With Eliashberg theory (on r2SCAN's linear response, with PBEsol's spin-orbit correction), we obtain for orthorhombic Ba3Au4Ga4 in Immm a clean-limit coherence length (r2SCAN, with any SOC correction) of 131 nm, a product λ⟨ω²⟩ of EPC constant and mean square phonon frequency in r2SCAN, with any SOC correction of 65 meV² and a logarithmic average phonon frequency ω_log in r2SCAN, including any spin-orbit correction of 6.0 meV.

With Eliashberg theory (on r2SCAN's linear response, with PBEsol's spin-orbit correction), we obtain for rhombohedral HfTiN2 in R-3m (spin-orbit: if heavy) a clean-limit coherence length (r2SCAN, with any SOC correction) of 50 nm, a spread of the SC gap Δ(k) over the FS (r2SCAN, incl. any SOC correction) of 46 % and a product λ⟨ω²⟩ of EPC constant and mean square phonon frequency in r2SCAN, with any SOC correction of 1090 meV².

Calculations on cubic TaNb3C4 in Pm-3m (spin-orbit: if heavy) with Eliashberg theory (on r2SCAN's linear response, with PBEsol's spin-orbit correction) yield a clean-limit coherence length (r2SCAN, with any SOC correction) of 36 nm, a spread of the SC gap Δ(k) over the FS (r2SCAN, incl. any SOC correction) of 26 % and a product λ⟨ω²⟩ of EPC constant and mean square phonon frequency in r2SCAN, with any SOC correction of 1329 meV².

With Eliashberg theory (on r2SCAN's linear response, with PBEsol's spin-orbit correction), we obtain for orthorhombic Ta9W in Cmmm (spin-orbit: if heavy) a clean-limit coherence length (r2SCAN, with any SOC correction) of 52 nm, a spread of the SC gap Δ(k) over the FS (r2SCAN, incl. any SOC correction) of 31 % and a product λ⟨ω²⟩ of EPC constant and mean square phonon frequency in r2SCAN, with any SOC correction of 180 meV².

Calculations on TaGe2P4 in R3m (spin-orbit: if heavy) with Eliashberg theory (on r2SCAN's linear response, with PBEsol's spin-orbit correction) yield a clean-limit coherence length (r2SCAN, with any SOC correction) of 31 nm, a spread of the SC gap Δ(k) over the FS (r2SCAN, incl. any SOC correction) of 92 % and a product λ⟨ω²⟩ of EPC constant and mean square phonon frequency in r2SCAN, with any SOC correction of 288 meV².

With Eliashberg theory (on r2SCAN's linear response, with PBEsol's spin-orbit correction), we obtain for RhSn3 in Cmce (spin-orbit: if heavy) a clean-limit coherence length (r2SCAN, with any SOC correction) of 3105 nm and a product λ⟨ω²⟩ of EPC constant and mean square phonon frequency in r2SCAN, with any SOC correction of 64 meV².

With Eliashberg theory (on r2SCAN's linear response, with PBEsol's spin-orbit correction), we obtain for trigonal CoGaTe3 in P-3m1 (spin-orbit: if heavy) a clean-limit coherence length (r2SCAN, with any SOC correction) of 2457 nm and a product λ⟨ω²⟩ of EPC constant and mean square phonon frequency in r2SCAN, with any SOC correction of 92 meV².

With Eliashberg theory (on r2SCAN's linear response, with PBEsol's spin-orbit correction), we obtain for TaNb2Sn in P42/mmc (spin-orbit: if heavy) a clean-limit coherence length (r2SCAN, with any SOC correction) of 9 nm, a spread of the SC gap Δ(k) over the FS (r2SCAN, incl. any SOC correction) of 37 % and a product λ⟨ω²⟩ of EPC constant and mean square phonon frequency in r2SCAN, with any SOC correction of 328 meV².

Calculations on cubic Nb6IrSi in Pm-3 (spin-orbit: if heavy) with Eliashberg theory (on r2SCAN's linear response, with PBEsol's spin-orbit correction) yield a clean-limit coherence length (r2SCAN, with any SOC correction) of 7 nm, a spread of the SC gap Δ(k) over the FS (r2SCAN, incl. any SOC correction) of 32 % and a product λ⟨ω²⟩ of EPC constant and mean square phonon frequency in r2SCAN, with any SOC correction of 491 meV².

Calculations on hexagonal InPb in P63/mmc (spin-orbit: if heavy) with Eliashberg theory (on r2SCAN's linear response, with PBEsol's spin-orbit correction) yield a clean-limit coherence length (r2SCAN, with any SOC correction) of 38 nm, a spread of the SC gap Δ(k) over the FS (r2SCAN, incl. any SOC correction) of 17 % and a product λ⟨ω²⟩ of EPC constant and mean square phonon frequency in r2SCAN, with any SOC correction of 59 meV².

With Eliashberg theory (on r2SCAN's linear response, with PBEsol's spin-orbit correction), we obtain for tetragonal ScHfN2 in P4/nmm (spin-orbit: if heavy) a clean-limit coherence length (r2SCAN, with any SOC correction) of 513 nm, a spread of the SC gap Δ(k) over the FS (r2SCAN, incl. any SOC correction) of 119 % and a product λ⟨ω²⟩ of EPC constant and mean square phonon frequency in r2SCAN, with any SOC correction of 954 meV².

Calculations on tetragonal Sr3CaAl2Ir2SbAsO6 in P4mm (spin-orbit: if heavy) with Eliashberg theory (on r2SCAN's linear response, with PBEsol's spin-orbit correction) yield a clean-limit coherence length (r2SCAN, with any SOC correction) of 22 nm, a spread of the SC gap Δ(k) over the FS (r2SCAN, incl. any SOC correction) of 37 % and a product λ⟨ω²⟩ of EPC constant and mean square phonon frequency in r2SCAN, with any SOC correction of 253 meV².

Calculations on rhombohedral In3Te4 in R-3m (spin-orbit: if heavy) with Eliashberg theory (on r2SCAN's linear response, with PBEsol's spin-orbit correction) yield a clean-limit coherence length (r2SCAN, with any SOC correction) of 776 nm and a product λ⟨ω²⟩ of EPC constant and mean square phonon frequency in r2SCAN, with any SOC correction of 36 meV².

With Eliashberg theory (on r2SCAN's linear response, with PBEsol's spin-orbit correction), we obtain for tetragonal Nb2Pb2Te in P4/nmm (spin-orbit: if heavy) a clean-limit coherence length (r2SCAN, with any SOC correction) of 69 nm, a product λ⟨ω²⟩ of EPC constant and mean square phonon frequency in r2SCAN, with any SOC correction of 156 meV² and a Bc(0 K) of 42 mT.

With Eliashberg theory (on r2SCAN's linear response, with PBEsol's spin-orbit correction), we obtain for Nb2NiTe6 in C2/m (spin-orbit: if heavy) a clean-limit coherence length (r2SCAN, with any SOC correction) of 317 nm and a product λ⟨ω²⟩ of EPC constant and mean square phonon frequency in r2SCAN, with any SOC correction of 113 meV².

Calculations on tetragonal LuHfN2 in I41/amd (spin-orbit: if heavy) with Eliashberg theory (on r2SCAN's linear response, with PBEsol's spin-orbit correction) yield a clean-limit coherence length (r2SCAN, with any SOC correction) of 267 nm, a spread of the SC gap Δ(k) over the FS (r2SCAN, incl. any SOC correction) of 41 % and a product λ⟨ω²⟩ of EPC constant and mean square phonon frequency in r2SCAN, with any SOC correction of 918 meV².

With Eliashberg theory (on r2SCAN's linear response, with PBEsol's spin-orbit correction), we obtain for rock-salt indium monotelluride (spin-orbit: if heavy) a clean-limit coherence length (r2SCAN, with any SOC correction) of 243 nm, a spread of the SC gap Δ(k) over the FS (r2SCAN, incl. any SOC correction) of 28 % and a product λ⟨ω²⟩ of EPC constant and mean square phonon frequency in r2SCAN, with any SOC correction of 70 meV².

Calculations on Ta in Im-3m with Eliashberg theory (on r2SCAN's linear response, with PBEsol's spin-orbit correction) yield a clean-limit coherence length (r2SCAN, with any SOC correction) of 46 nm, a product λ⟨ω²⟩ of EPC constant and mean square phonon frequency in r2SCAN, with any SOC correction of 187 meV² and a logarithmically averaged phonon energy ħω_log of 12.1 meV.

Calculations on TaV7O in I-4m2 (spin-orbit: if heavy) with Eliashberg theory (on r2SCAN's linear response, with PBEsol's spin-orbit correction) yield a clean-limit coherence length (r2SCAN, with any SOC correction) of 171 nm, a spread of the SC gap Δ(k) over the FS (r2SCAN, incl. any SOC correction) of 27 % and a product λ⟨ω²⟩ of EPC constant and mean square phonon frequency in r2SCAN, with any SOC correction of 368 meV².

Calculations on V3W in R-3m (spin-orbit: if heavy) with Eliashberg theory (on r2SCAN's linear response, with PBEsol's spin-orbit correction) yield a clean-limit coherence length (r2SCAN, with any SOC correction) of 28 nm, a spread of the SC gap Δ(k) over the FS (r2SCAN, incl. any SOC correction) of 23 % and a product λ⟨ω²⟩ of EPC constant and mean square phonon frequency in r2SCAN, with any SOC correction of 486 meV².

Calculations on orthorhombic W3B4 in Immm (spin-orbit: if heavy) with Eliashberg theory (on r2SCAN's linear response, with PBEsol's spin-orbit correction) yield a clean-limit coherence length (r2SCAN, with any SOC correction) of 37 nm, a spread of the SC gap Δ(k) over the FS (r2SCAN, incl. any SOC correction) of 41 % and a product λ⟨ω²⟩ of EPC constant and mean square phonon frequency in r2SCAN, with any SOC correction of 970 meV².

With Eliashberg theory (on r2SCAN's linear response, with PBEsol's spin-orbit correction), we obtain for hexagonal LiPtSb in P63/mmc (spin-orbit: if heavy) a clean-limit coherence length (r2SCAN, with any SOC correction) of 213 nm, a spread of the SC gap Δ(k) over the FS (r2SCAN, incl. any SOC correction) of 80 % and a product λ⟨ω²⟩ of EPC constant and mean square phonon frequency in r2SCAN, with any SOC correction of 95 meV².

With Eliashberg theory (on r2SCAN's linear response, with PBEsol's spin-orbit correction), we obtain for cubic LiAgSb in F-43m (spin-orbit: if heavy) a clean-limit coherence length (r2SCAN, with any SOC correction) of 2167 nm and a product λ⟨ω²⟩ of EPC constant and mean square phonon frequency in r2SCAN, with any SOC correction of 110 meV².

With Eliashberg theory (on r2SCAN's linear response, with PBEsol's spin-orbit correction), we obtain for monoclinic Ir3PtGe4 in Pm (spin-orbit: if heavy) a clean-limit coherence length (r2SCAN, with any SOC correction) of 1527 nm and a product λ⟨ω²⟩ of EPC constant and mean square phonon frequency in r2SCAN, with any SOC correction of 98 meV².

With Eliashberg theory (on r2SCAN's linear response, with PBEsol's spin-orbit correction), we obtain for rhombohedral disilicon tritelluride (Si2Te3) in R-3m (spin-orbit: if heavy) a clean-limit coherence length (r2SCAN, with any SOC correction) of 89 nm, a spread of the SC gap Δ(k) over the FS (r2SCAN, incl. any SOC correction) of 24 % and a product λ⟨ω²⟩ of EPC constant and mean square phonon frequency in r2SCAN, with any SOC correction of 171 meV².

With Eliashberg theory (on r2SCAN's linear response, with PBEsol's spin-orbit correction), we obtain for pyrite-type rhodium ditelluride (spin-orbit: if heavy) a clean-limit coherence length (r2SCAN, with any SOC correction) of 90 nm, a spread of the SC gap Δ(k) over the FS (r2SCAN, incl. any SOC correction) of 87 % and a product λ⟨ω²⟩ of EPC constant and mean square phonon frequency in r2SCAN, with any SOC correction of 141 meV².

Calculations on hexagonal BaCaHg4 in P6/mmm (spin-orbit: if heavy) with Eliashberg theory (on r2SCAN's linear response, with PBEsol's spin-orbit correction) yield a clean-limit coherence length (r2SCAN, with any SOC correction) of 251 nm, a spread of the SC gap Δ(k) over the FS (r2SCAN, incl. any SOC correction) of 73 % and a product λ⟨ω²⟩ of EPC constant and mean square phonon frequency in r2SCAN, with any SOC correction of 39 meV².

With Eliashberg theory (on r2SCAN's linear response, with PBEsol's spin-orbit correction), we obtain for orthorhombic YRe4Si2 in Cmmm (spin-orbit: if heavy) a clean-limit coherence length (r2SCAN, with any SOC correction) of 46 nm, a spread of the SC gap Δ(k) over the FS (r2SCAN, incl. any SOC correction) of 30 %, a product λ⟨ω²⟩ of EPC constant and mean square phonon frequency in r2SCAN, with any SOC correction of 361 meV² and a Bc(0 K) of 74 mT.

With Eliashberg theory (on r2SCAN's linear response, with PBEsol's spin-orbit correction), we obtain for rhombohedral CaYIr3Pt in R3m (spin-orbit: if heavy) a clean-limit coherence length (r2SCAN, with any SOC correction) of 211 nm, a spread of the SC gap Δ(k) over the FS (r2SCAN, incl. any SOC correction) of 65 % and a product λ⟨ω²⟩ of EPC constant and mean square phonon frequency in r2SCAN, with any SOC correction of 90 meV².

With Eliashberg theory (on r2SCAN's linear response, with PBEsol's spin-orbit correction), we obtain for hexagonal Pt2Te3 in P63/mmc (spin-orbit: if heavy) a clean-limit coherence length (r2SCAN, with any SOC correction) of 139 nm, a spread of the SC gap Δ(k) over the FS (r2SCAN, incl. any SOC correction) of 33 % and a product λ⟨ω²⟩ of EPC constant and mean square phonon frequency in r2SCAN, with any SOC correction of 83 meV².

With Eliashberg theory (on r2SCAN's linear response, with PBEsol's spin-orbit correction), we obtain for cubic Hf3TiN4 in Pm-3m (spin-orbit: if heavy) a clean-limit coherence length (r2SCAN, with any SOC correction) of 33 nm, a spread of the SC gap Δ(k) over the FS (r2SCAN, incl. any SOC correction) of 42 % and a product λ⟨ω²⟩ of EPC constant and mean square phonon frequency in r2SCAN, with any SOC correction of 1100 meV².

With Eliashberg theory (on r2SCAN's linear response, with PBEsol's spin-orbit correction), we obtain for trigonal Ti3Ta3C4N2 in P-3m1 (spin-orbit: if heavy) a clean-limit coherence length (r2SCAN, with any SOC correction) of 63 nm, a spread of the SC gap Δ(k) over the FS (r2SCAN, incl. any SOC correction) of 30 % and a product λ⟨ω²⟩ of EPC constant and mean square phonon frequency in r2SCAN, with any SOC correction of 1237 meV².